Simulation summary

## Li6MgAl2 (space group R-3m)
DFT-r2SCAN results
shear modulus: 26 GPa
elastic modulus: 60 GPa

## TaVO5 (space group Pnma)
r²SCAN+rVV10 results
shear modulus: 45 GPa
elastic modulus: 121 GPa

## Sc5P4Se (space group I4/m)
DFT-r2SCAN results
density: 3.72 g/cm³
energy relative to competing phases: 4 meV/atom
E_coh: 5.40 eV/atom
N(E_F): 0.20 per eV per atom

## La2N2S (space group C2/c)
r²SCAN+rVV10 results
total magnetic moment per atom: 0.00 Bohr magnetons per atom

## LaInO (space group P4/nmm)
DFT-HSE06 results
calculated bandgap energy: 0.00 eV

## Ca5Ta4O15 (space group P-3c1)
Slack's formula on r²SCAN's elastic constants results
κ_L (Slack, 300 K): 4.7 W/m·K

## GaGeO3 (space group P-31m)
r²SCANh results
high-frequency dielectric constant ε_∞: 3.48
minimum optical phonon frequency at q = 0: 180 cm^-1
ω_max(Γ) with LO–TO splitting: 771 cm^-1

## CuIn2AsTe2 (space group I-4m2)
DFT-r2SCAN results
ΔH_f: -0.37 eV/atom

## Y3Cu2Ga (space group P21/m), no spin
DFT-r2SCAN results
density: 5.77 g/cm³
E_coh: 4.21 eV/atom
N(E_F): 0.606 per eV per atom

## PdSeO4 (space group C2/c)
G0W0 from r²SCAN results
calculated minimum direct G0W0 band gap without excitonic effects: 3.73 eV

## tetragonal Nb4N3
r²SCAN, harmonic results
ω_max (r2SCAN): 606 cm^-1
r2SCAN minimum phonon frequency ω_min over cell-doubling modes (< 0 if imaginary): 111 cm^-1
upper-to-lower edge frequency ratio of the lowest phonon band gap (r2SCAN, 1 if no gap): 1.7
C_V per unit volume at 298 K (r²SCAN, harmonic): 2.758 MJ/(m³·K)

## MnGa2Se4 (manganese selenogallate) (space group I-4), (103) facet
r²SCAN+rVV10 results
surface energy σ: 0.68 J/m²

## Fe7Ga (space group I4/mmm)
DFT-r2SCAN results
E_p,mid/E_p,max of the three principal plasma energies: 1
solar absorptance α_s (flat surface): 37 %
visible light transmission (VLT) at 10 nm film thickness: 27 %
plasmonic quality factor −ε_1/ε_2 at 633 nm: 0.15
reflectivity at 633 nm: 53 %
polarization contrast in reflectance at 633 nm: 2 points

## CaMgNi4 (space group F-43m)
DFT-r2SCAN results
V/N: 14.0 Å^3/atom

## LaSbS3 (space group P21/c)
a photodiode's simulation (drift-diffusion, with HSE06's gap and AMSET on r²SCAN's bands) results
photodiode cut-off frequency: 0.89 GHz
efficiency-bandwidth product: 0.89 GHz
saturation current density J_sat: 69.8 A/cm²
quantum efficiency η at λ = 355 nm: 100 %

## MgFeGeO4 (space group Pnma)
harmonic phonons in HSE06 (with PBEsol+U's Born charges) results
highest Γ-point phonon frequency without LO-TO splitting (HSE06): 806 cm^-1
lowest HSE06 optical phonon frequency at Γ (negative if imaginary): 8 cm^-1
HSE06-calculated lowest vibrational frequency among modes that double the unit cell (negative for an unstable mode): -7 cm^-1
upper limit of the phonon spectrum calculated with HSE06: 849 cm^-1